DFT results

We ran GGA-PBEsol on trigonal Sc4Al2CN (#164) and found that its density of states within about 0.2 eV of the Fermi level is 0.611 states/eV per atom, its shear modulus (Hill average) is 67.15 GPa, its Young's modulus (Hill average) is 165.0 GPa, its elastic constant C11 is 196.8 GPa, its elastic constant C12 is 65.44 GPa and its elastic constant C13 is 44.65 GPa. We ran r²SCAN on CuAl2-type In2Cu ([001], [100] shear strain component = +1.5%) and found that its mean distance to the nearest neighbour is 2.762 Å, its shortest distance from Cu to its first shell of neighbours is 2.684 Å and its longest distance from Cu to its first shell of neighbours is 2.828 Å.